First-principles data

Within r2SCAN+rVV10, a (110) slab of La₃Au₂As₄ in #12 (7.9 Å film) is found to have a DOS within ~0.2 eV of EF of 0.365 states/eV per atom.